{"compound": "hydroxylated bixbyite Y2O3(111), with 3.1 bridging OH per nm²", "system": "Zn atom (in C2H5Zn; bonded to C, and to 2 O of the surface) of the adsorbed product of the step O-H* + ZnEt2 → O-ZnEt* + C2H6, coverage 0.52 per nm²", "method": "r²SCAN+rVV10", "remark": "the product may have lower forms", "Zn–C bond length [Å]": 1.95, "shortest Zn–O bond length to the surface [Å]": 1.91, "maximum Zn–O bond distance to the substrate [Å]": 2.18, "height above the topmost non-hydrogen atom of the adsorbate-free surface [Å]": 1.0}
{"compound": "Si(100)-(2×1) with two Cl atoms per dimer, one at each end", "system": "Zn atom (in CH3Zn; bonded to C, and to Cl of the surface) of reacted ZnMe2 (split into CH3ClZn (with Cl from the slab, with no bond to the surface) and CH3 (on Si)), coverage = 0.85/nm2", "method": "r²SCAN+rVV10", "remark": "other products may be lower", "Zn–C bond length [Å]": 1.90, "bond length between adsorbate Zn and surface Cl [Å]": 2.09, "height above the topmost non-hydrogen atom of the adsorbate-free surface [Å]": 2.6}